Calculated properties

W2SSe3, freestanding sheet by DFT-PBEsol -> lattice constant a 3.240 Å, lattice constant b 5.608 Å, mean distance to the nearest neighbour 2.461 Å, height between the outermost atoms 3.400 Å